Q: What does AM05 give for MgHg2Zn2Te5(11-20) (space group R3m) (6.7 Å slab)?
A: The electron affinity (EA) is 3.54 eV.

Task: estimate the PET-OMat-S (machine-learned potential) result for LaFe2Si(11-20) (space group R3m) (3.9 Å slab).
Answer: specific surface energy 1.52 J/m²

Q: What does DFT (PBEsol) give for TlAt(001) (space group Fm-3m) (3.5 Å slab)?
A: The valence band maximum below the vacuum level is 4.95 eV.

Task: estimate the r2SCAN+rVV10 result for a neutral Cr vacancy in CrGa3 (space group P42/mnm) (32-atom cell, Ga-rich).
Answer: E_f 1.68 eV